coherent rutile TiO2/GeO2 multilayer with periodic (100) stacking, 1 and 1 cation planes in turn, stress-free, space group Cmmm
functional: r2SCAN+rVV10
remark: not checked against measurements
effective number of nearest neighbors around Ge: 6
largest germanium shift from the ideal position: 0.00 Å
largest oxygen shift from the ideal position: 0.03 Å

tetragonal P42/nmc ZrO2 with Ge substituting 3.12% of the cations, 0 GPa, Zr31GeO64 quasirandom supercell, single configuration
functional: r2SCAN+rVV10
effective coordination number around Ge: 4.0
mean bond distance of Ge to its bonded neighbours: 1.794 Å
effective coordination number around Zr: 6.7
mean bond distance of Zr to its bonded neighbours: 2.152 Å
effective coordination number around O: 3.2
mean bond distance of O to its bonded neighbours: 2.131 Å